First-principles data

r2SCAN+rVV10 run on bis(bis(trimethylsilyl)amido)germanium adsorbed on α-cristobalite SiO2(101) with 4.9 single silanols per nm², coverage 0.61 per nm², intact (remark: this method missed its lab check) finished: adsorbate binding energy Eb (more negative = stronger binding) = -0.93 eV